clean Co(0001) surface, surface Co atom (bonded to 9 Co, and to F of the adsorbate; 0.2 Å above the adsorbate-free surface's top heavy atom; one of 2 alike) beside intact adsorbed HfF4, coverage = 1.19/nm2
functional: RPBE ΔSCF on r2SCAN+rVV10 geometries
remark: its lab check passed, but had no case like this; about the mean of a spin-split line
Co 2p3/2 BE shift from the substrate signal: -0.13 eV